Computed values

Within r2SCAN on HSE06 geometries, a defect pair of a N atom occupying an O lattice site and a N atom occupying an O lattice site in monoclinic ZrO₂ (P2₁/c) (charge +2, spin 1, on the O site with 3 Zr at a mean 2.09 Å and the O site with 3 Zr at a mean 2.09 Å, about C1 symmetry, nucleus: Zr with 6 O at 2.03 to 2.31 Å and 1 N at 2.35 Å, 3.13 Å from the atom with the most spin) (remark: the ground state is unsure; the isotropic part lacks core polarization; in a test radical the isotropic part was over 25% off the all-electron value) is found to have a b(⁹¹Zr) (axial hf coupling, A∥ = a + 2b) of -3.63 MHz.